First-principles data

The reaction Si* + 2 In(CH3)3(g) → [2 In in Si's place, with 2 CH3 adsorbed]* + Si(CH3)4(g) at a top Si atom (originally bonded to 4 O) on amorphous SiO2 with 1.4 free OH per nm² (1.45 nm² cell) was studied in r²SCAN+rVV10 (remark: not checked against measurements; a state may be metastable; another Si also takes a fifth neighbour, which the equation doesn't show; one patch of a glass that a learned potential made; the site is in a strained three-membered ring; the surface is metastable, as it has a lower form), where its reaction energy ΔE of the surface conversion equals -2.05 eV.

Within r²SCAN+rVV10, the reaction Sn* + 2 B(CH3)3(g) → [2 B in Sn's place, with 2 CH3 adsorbed]* + Sn(CH3)4(g) at a top Sn atom (originally bonded to 5 O) on bare rutile SnO2(110) (1.29 nm² cell) (remark: not checked against measurements; a state may be metastable; sensitive to the slab's thickness) is found to have a reaction energy ΔE of the surface conversion of -3.25 eV.

Within RPBE//r²SCAN+rVV10, the reaction Ti* + TaF5(g) → [1 Ta in Ti's place, with 1 F adsorbed]* + TiF4(g) at a top Ti atom (originally bonded to 5 O) on uncovered (110) surface of TiO2 in the rutile structure (1.15 nm^2 surface supercell) (remark: not checked against measurements; sensitive to the slab's thickness) is found to have a reaction energy ΔE of the surface conversion of -0.39 eV.

The reaction Ge* + 2 BCl3(g) → [2 B in Ge's place, with 2 Cl adsorbed]* + GeCl4(g) at a top Ge atom (originally bonded to 5 O) on bare rutile GeO2(110) (1.43 nm² cell) was studied in RPBE//r²SCAN+rVV10 (remark: not checked against measurements; sensitive to the slab's thickness), where its reaction energy ΔE of the surface conversion equals -1.97 eV.

The reaction Co* + ZrCl4(g) → [1 Zr in Co's place, with 2 Cl adsorbed]* + CoCl2(g) at a top Co atom (originally bonded to 5 O) on clean CoO(100) slab (1.42 nm^2 surface supercell) was studied in rev-vdW-DF2//r²SCAN+rVV10 (remark: not checked against measurements; its electronic state is in doubt), where its reaction energy ΔE of the surface conversion equals -1.80 eV.

Within RPBE//r²SCAN+rVV10, the reaction Y* + Al(C2H5)3(g) → [1 Al in Y's place]* + Y(C2H5)3(g) at a top Y atom (originally bonded to 5 O) on clean (111) surface of bixbyite Y2O3 (1.94 nm^2 surface supercell) (remark: not checked against measurements) is found to have a reaction energy ΔE of the surface conversion of 3.01 eV.